Calculated properties

Measurements on ZnS (P63mc) find a band gap of 3.91 eV (2H, 2 K, gap at Gamma). According to revPBE, hexagonal ZnS has a calculated E<sub>g</sub> (direct) of 2.194 eV.
At the DFT-PBEsol level, Mg<sub>4</sub>GaBi (11-20) (R-3m) (t<sub>film</sub> = 4.7 Å) shows a calculated E<sub>g</sub> (direct) of 0.198 eV.
In experiments on bulk LiCl (rock salt, Fm-3m), the band gap is 9.4 eV (mostly low-temperature values). According to DFT-HSE06, rock-salt LiCl (001) (t<sub>film</sub> = 12.9 Å) has a calculated E<sub>g</sub> (direct) of 7.095 eV.
According to r2SCAN+D4, MgCd<sub>2</sub>Te<sub>3</sub> (11-20) (P3m1) (t<sub>film</sub> = 7.0 Å) has a calculated E<sub>g</sub> (direct) of 2.153 eV.